{"formula": "triclinic Re₂STe₃", "sg": "P-1, no. 2", "case": "ultrathin sheet, 1L", "xc": "vdW-DF", "ionization energy [eV]": 4.89}
{"formula": "(110) tetragonal Ga₂SnTe surface", "sg": "I-42d, no. 122", "case": "13.1 Å thick", "xc": "HLE16", "ionization energy [eV]": 5.46}
{"formula": "(110) monoclinic hafnium oxide surface", "sg": "P2₁/c, no. 14", "case": "3.6 Å thick", "xc": "HSE12", "ionization energy [eV]": 7.88}
{"formula": "(11-20) rhombohedral CdZn₄S₂Te₃ surface", "sg": "R3m, no. 160", "case": "8.3 Å thick", "xc": "PBEsol", "ionization energy [eV]": 5.46}